{"compound": "bare Ru(0001)", "system": "Zn atom (bonded to 3 Ru of the surface) of the adsorbed product of the step ZnEt* → Zn* + Et* (earlier: ZnEt2 dissociates at its bond to Et), coverage 0.99 per nm²", "method": "r²SCAN+rVV10", "remark": "the product may have lower forms", "shortest Zn–Ru bond length to the surface [Å]": 2.52, "d_max(Zn–Ru) to the surface [Å]": 2.56, "height relative to the topmost heavy atom of the surface before adsorption [Å]": 2.0}